DFT results

[optB88-vdW//rev-vdW-DF2] adsorbed CH₂C(O)CHCHCHC on Rh(211) (remark: the same calculation in rev-vdW-DF2 missed its lab check): ΔE_f (vs. CH₄(g), H₂O(g), H₂(g)) = 5.17 eV
[rev-vdW-DF2] cyclo[CH(O)CHCHCHCHCH](ads) on Ir(111) (remark: this method missed its lab check): ΔE_f (vs. H₂O(g), CH₄(g), H₂(g)) = 5.02 eV